Simulation summary

We ran r2SCAN+U on HgBe3CrCl8 [C2] and found that its magnetization M is 0.0 μB per atom.